First-principles data

crystal; space group; experimental value; functional; result
CsPrS2; No. 166; -; Boltzmann equation in r2SCAN; "ratio of coherence conductivity κc to total lattice thermal conductivity κL at room temperature (BTE with the r2SCAN functional) 2.07 %; ratio of κL in the most conductive direction to that in the least conductive at room temperature (Boltzmann transport, r²SCAN) 1.55; minimum over directions of the r2SCAN lattice thermal conductivity (LTC) at room temperature 2.15 W/(m·K); mean phonon Γ/ω at room temperature (r2SCAN BTE) 1.87 %; BTE-calculated mean phonon thermal conductivity κph at room temperature using the r²SCAN functional 2.93 W/(m·K)"
Ba3Al3P5; R-3c; -; Boltzmann equation in r2SCAN+rVV10; "ratio of coherence conductivity κc to total lattice thermal conductivity κL at room temperature (BTE with the r2SCAN functional) 15.62 %; κL,max/κL,min (r2SCAN+vdW, 300 K) 1.28; κ_lat along the lowest-conductivity axis (T = 300 K, r2SCAN+rVV10) 1.27 W/(m·K); mean fractional phonon linewidth ⟨Γ/ω⟩ at room temperature from vdW-corrected r²SCAN 1.8 %; BTE-calculated mean phonon thermal conductivity κph at room temperature using the r²SCAN functional 1.39 W/(m·K)"
gamma-calcium orthosilicate; No. 62; -; Boltzmann equation in r2SCAN; "ratio of coherence conductivity κc to total lattice thermal conductivity κL at room temperature (BTE with the r2SCAN functional) 5.75 %; ratio of κL in the most conductive direction to that in the least conductive at room temperature (Boltzmann transport, r²SCAN) 1.70; mean phonon Γ/ω at room temperature (r2SCAN BTE) 1.45 %; BTE-calculated mean phonon thermal conductivity κph at room temperature using the r²SCAN functional 7.42 W/(m·K)"
sapphire (aluminum(III) oxide); -; thermal conductivity 0.35 W/(cm K) (sapphire, 300 K); Boltzmann equation in r2SCAN; "ratio of coherence conductivity κc to total lattice thermal conductivity κL at room temperature (BTE with the r2SCAN functional) 1.71 %; ratio of κL in the most conductive direction to that in the least conductive at room temperature (Boltzmann transport, r²SCAN) 1.10; κ_lat along the lowest-conductivity axis (T = 300 K, BTE, r²SCAN) 34.67 W/(m·K); mean phonon Γ/ω at room temperature (r2SCAN BTE) 0.73 %; Tr(κL)/3 (r2SCAN, T = 300 K) 35.85 W/(m·K)"
Ga4SnO8; No. 12; -; Boltzmann equation in r2SCAN; "ratio of coherence conductivity κc to total lattice thermal conductivity κL at room temperature (BTE with the r2SCAN functional) 2.47 %; ratio of κL in the most conductive direction to that in the least conductive at room temperature (Boltzmann transport, r²SCAN) 2.34; κ_lat along the lowest-conductivity axis (T = 300 K, BTE, r²SCAN) 8.68 W/(m·K); mean phonon Γ/ω at room temperature (r2SCAN BTE) 1.34 %; BTE-calculated mean phonon thermal conductivity κph at room temperature using the r²SCAN functional 13.79 W/(m·K)"
SrGa4O7; No. 15; -; Boltzmann equation in r2SCAN; "ratio of coherence conductivity κc to total lattice thermal conductivity κL at room temperature (BTE with the r2SCAN functional) 8.82 %; ratio of κL in the most conductive direction to that in the least conductive at room temperature (Boltzmann transport, r²SCAN) 1.67; κ_lat along the lowest-conductivity axis (T = 300 K, BTE, r²SCAN) 3.84 W/(m·K); mean fractional phonon linewidth ⟨Γ/ω⟩ at room temperature from r²SCAN 1.7 %; Tr(κL)/3 (r2SCAN, T = 300 K) 4.87 W/(m·K)"
PbSb2Te4; No. 166; -; Boltzmann equation in r2SCAN+rVV10; "ratio of coherence conductivity κc to total lattice thermal conductivity κL at room temperature (BTE with the r2SCAN functional) 18.00 %; ratio of κL in the most conductive direction to that in the least conductive at room temperature (Boltzmann transport, r²SCAN) 2.33; κ_lat along the lowest-conductivity axis (T = 300 K, r2SCAN+rVV10) 0.56 W/(m·K); mean fractional phonon linewidth ⟨Γ/ω⟩ at room temperature from vdW-corrected r²SCAN 3.9 %; BTE-calculated mean phonon thermal conductivity κph at room temperature using the r²SCAN functional 1.06 W/(m·K)"
SnSeS; No. 156; -; Boltzmann equation in r2SCAN+rVV10; "ratio of coherence conductivity κc to total lattice thermal conductivity κL at room temperature (BTE with the r2SCAN functional) 0.63 %; ratio of κL in the most conductive direction to that in the least conductive at room temperature (Boltzmann transport, r²SCAN) 6.46; κ_lat along the lowest-conductivity axis (T = 300 K, r2SCAN+rVV10) 1.85 W/(m·K); mean fractional phonon linewidth ⟨Γ/ω⟩ at room temperature from vdW-corrected r²SCAN 2.1 %; BTE-calculated mean phonon thermal conductivity κph at room temperature using the r²SCAN functional 8.57 W/(m·K)"
PtSnTe; No. 198; -; Boltzmann equation in r2SCAN; "ratio of coherence conductivity κc to total lattice thermal conductivity κL at room temperature (BTE with the r2SCAN functional) 0.78 %; ratio of κL in the most conductive direction to that in the least conductive at room temperature (Boltzmann transport, r²SCAN) 1.00; κ_lat along the lowest-conductivity axis (T = 300 K, BTE, r²SCAN) 9.81 W/(m·K); mean phonon Γ/ω at room temperature (r2SCAN BTE) 0.35 %; BTE-calculated mean phonon thermal conductivity κph at room temperature using the r²SCAN functional 9.81 W/(m·K)"
Mg2TaN3; Cmc21; -; Boltzmann equation in r2SCAN; "ratio of coherence conductivity κc to total lattice thermal conductivity κL at room temperature (BTE with the r2SCAN functional) 0.45 %; ratio of κL in the most conductive direction to that in the least conductive at room temperature (Boltzmann transport, r²SCAN) 1.20; minimum over directions of the r2SCAN lattice thermal conductivity (LTC) at room temperature 31.4 W/(m·K); mean phonon Γ/ω at room temperature (r2SCAN BTE) 0.59 %; BTE-calculated mean phonon thermal conductivity κph at room temperature using the r²SCAN functional 33.75 W/(m·K)"
Lu2MoO6; No. 15; -; Boltzmann equation in r2SCAN; "ratio of coherence conductivity κc to total lattice thermal conductivity κL at room temperature (BTE with the r2SCAN functional) 21.45 %; ratio of κL in the most conductive direction to that in the least conductive at room temperature (Boltzmann transport, r²SCAN) 1.44; κ_lat along the lowest-conductivity axis (T = 300 K, BTE, r²SCAN) 2.21 W/(m·K); mean phonon Γ/ω at room temperature (r2SCAN BTE) 2.58 %; Tr(κL)/3 (r2SCAN, T = 300 K) 2.6 W/(m·K)"
Mg2Ge2AsP3; C2; -; Boltzmann equation in r2SCAN; "ratio of coherence conductivity κc to total lattice thermal conductivity κL at room temperature (BTE with the r2SCAN functional) 0.51 %; ratio of κL in the most conductive direction to that in the least conductive at room temperature (Boltzmann transport, r²SCAN) 1.18; κ_lat along the lowest-conductivity axis (T = 300 K, BTE, r²SCAN) 15.98 W/(m·K); mean phonon Γ/ω at room temperature (r2SCAN BTE) 0.72 %; BTE-calculated mean phonon thermal conductivity κph at room temperature using the r²SCAN functional 17.61 W/(m·K); average lattice thermal conductivity at room temperature for a grain size of 20 nm (r2SCAN) 3.68 W/(m·K)"
AsSe2; No. 5; -; Boltzmann equation in r2SCAN+rVV10; "ratio of coherence conductivity κc to total lattice thermal conductivity κL at room temperature (BTE with the r2SCAN functional) 10.93 %; ratio of κL in the most conductive direction to that in the least conductive at room temperature (Boltzmann transport, r²SCAN) 5.16; κ_lat along the lowest-conductivity axis (T = 300 K, BTE, r²SCAN) 0.28 W/(m·K); mean phonon Γ/ω at room temperature (r2SCAN BTE) 2.29 %; r²SCAN+rVV10 κl,avg at room temperature 1 W/(m·K)"
Hf3SnO8; No. 3; -; Boltzmann equation in r2SCAN; "ratio of coherence conductivity κc to total lattice thermal conductivity κL at room temperature (BTE with the r2SCAN functional) 2.68 %; ratio of κL in the most conductive direction to that in the least conductive at room temperature (Boltzmann transport, r²SCAN) 1.55; minimum over directions of the r2SCAN lattice thermal conductivity (LTC) at room temperature 8.50 W/(m·K); mean phonon Γ/ω at room temperature (r2SCAN BTE) 1.28 %; BTE-calculated mean phonon thermal conductivity κph at room temperature using the r²SCAN functional 11.41 W/(m·K)"
CuMg2InSe4; Cm; -; Boltzmann equation in r2SCAN; "ratio of coherence conductivity κc to total lattice thermal conductivity κL at room temperature (BTE with the r2SCAN functional) 3.00 %; κL,max/κL,min (r2SCAN, 300 K) 1.38; minimum over directions of the r2SCAN lattice thermal conductivity (LTC) at room temperature 3.20 W/(m·K); mean fractional phonon linewidth ⟨Γ/ω⟩ at room temperature from r²SCAN 2.5 %; BTE-calculated mean phonon thermal conductivity κph at room temperature using the r²SCAN functional 3.84 W/(m·K)"
Sb2SeBr; No. 166; -; Boltzmann equation in r2SCAN+rVV10; "ratio of coherence conductivity κc to total lattice thermal conductivity κL at room temperature (BTE with the r2SCAN functional) 10.17 %; ratio of κL in the most conductive direction to that in the least conductive at room temperature (Boltzmann transport, r²SCAN) 5.36; κ_lat along the lowest-conductivity axis (T = 300 K, BTE, r²SCAN) 0.38 W/(m·K); mean phonon Γ/ω at room temperature (r2SCAN BTE) 6.26 %; r²SCAN+rVV10 κl,avg at room temperature 1.5 W/(m·K)"
cadmium orthosilicate; No. 74; -; Boltzmann equation in r2SCAN; "ratio of coherence conductivity κc to total lattice thermal conductivity κL at room temperature (BTE with the r2SCAN functional) 11.84 %; ratio of κL in the most conductive direction to that in the least conductive at room temperature (Boltzmann transport, r²SCAN) 1.51; κ_lat along the lowest-conductivity axis (T = 300 K, BTE, r²SCAN) 3.20 W/(m·K); mean phonon Γ/ω at room temperature (r2SCAN BTE) 2.52 %; Tr(κL)/3 (r2SCAN, T = 300 K) 4 W/(m·K)"
hexagonal zinc thioindate; No. 164; -; Boltzmann equation in r2SCAN+rVV10; "ratio of coherence conductivity κc to total lattice thermal conductivity κL at room temperature (BTE with the r2SCAN functional) 2.95 %; ratio of κL in the most conductive direction to that in the least conductive at room temperature (Boltzmann transport, r²SCAN) 7.00; κ_lat along the lowest-conductivity axis (T = 300 K, r2SCAN+rVV10) 0.81 W/(m·K); mean fractional phonon linewidth ⟨Γ/ω⟩ at room temperature from vdW-corrected r²SCAN 6.4 %; BTE-calculated mean phonon thermal conductivity κph at room temperature using the r²SCAN functional 4.03 W/(m·K)"
Cd3Zr2O7; No. 36; -; Boltzmann equation in r2SCAN; "ratio of coherence conductivity κc to total lattice thermal conductivity κL at room temperature (BTE with the r2SCAN functional) 27.54 %; κL,max/κL,min (r2SCAN, 300 K) 1.24; minimum over directions of the r2SCAN lattice thermal conductivity (LTC) at room temperature 1.85 W/(m·K); mean fractional phonon linewidth ⟨Γ/ω⟩ at room temperature from r²SCAN 3.8 %; BTE-calculated mean phonon thermal conductivity κph at room temperature using the r²SCAN functional 2.12 W/(m·K)"
Zn5Te4Se; No. 44; -; Boltzmann equation in r2SCAN+rVV10; "ratio of coherence conductivity κc to total lattice thermal conductivity κL at room temperature (BTE with the r2SCAN functional) 1.93 %; κL,max/κL,min (r2SCAN+vdW, 300 K) 1.18; κ_lat along the lowest-conductivity axis (T = 300 K, r2SCAN+rVV10) 10.32 W/(m·K); mean fractional phonon linewidth ⟨Γ/ω⟩ at room temperature from vdW-corrected r²SCAN 1.0 %; BTE-calculated mean phonon thermal conductivity κph at room temperature using the r²SCAN functional 11.27 W/(m·K)"
Mg2HgZnS4; I-42m; -; Boltzmann equation in r2SCAN; "ratio of coherence conductivity κc to total lattice thermal conductivity κL at room temperature (BTE with the r2SCAN functional) 3.83 %; ratio of κL in the most conductive direction to that in the least conductive at room temperature (Boltzmann transport, r²SCAN) 1.48; κ_lat along the lowest-conductivity axis (T = 300 K, BTE, r²SCAN) 2.94 W/(m·K); mean phonon Γ/ω at room temperature (r2SCAN BTE) 1.99 %; Tr(κL)/3 (r2SCAN, T = 300 K) 3.89 W/(m·K)"
Zn3TeSe2; Cc; -; Boltzmann equation in r2SCAN; "ratio of coherence conductivity κc to total lattice thermal conductivity κL at room temperature (BTE with the r2SCAN functional) 2.00 %; ratio of κL in the most conductive direction to that in the least conductive at room temperature (Boltzmann transport, r²SCAN) 1.14; κ_lat along the lowest-conductivity axis (T = 300 K, BTE, r²SCAN) 10.04 W/(m·K); mean fractional phonon linewidth ⟨Γ/ω⟩ at room temperature from r²SCAN 1.0 %; BTE-calculated mean phonon thermal conductivity κph at room temperature using the r²SCAN functional 10.82 W/(m·K)"
half-Heusler TiPdSn; -; -; Boltzmann equation in r2SCAN+rVV10; "ratio of coherence conductivity κc to total lattice thermal conductivity κL at room temperature (BTE with the r2SCAN functional) 0.46 %; ratio of κL in the most conductive direction to that in the least conductive at room temperature (Boltzmann transport, r²SCAN) 1.00; κ_lat along the lowest-conductivity axis (T = 300 K, BTE, r²SCAN) 15.60 W/(m·K); mean fractional phonon linewidth ⟨Γ/ω⟩ at room temperature from vdW-corrected r²SCAN 0.6 %; r²SCAN+rVV10 κl,avg at room temperature 15.6 W/(m·K)"
Na3TeF; No. 221; -; Boltzmann equation in r2SCAN+rVV10; "ratio of coherence conductivity κc to total lattice thermal conductivity κL at room temperature (BTE with the r2SCAN functional) 11.31 %; ratio of κL in the most conductive direction to that in the least conductive at room temperature (Boltzmann transport, r²SCAN) 1.00; κ_lat along the lowest-conductivity axis (T = 300 K, BTE, r²SCAN) 1.96 W/(m·K); mean phonon Γ/ω at room temperature (r2SCAN BTE) 4.26 %; BTE-calculated mean phonon thermal conductivity κph at room temperature using the r²SCAN functional 1.96 W/(m·K)"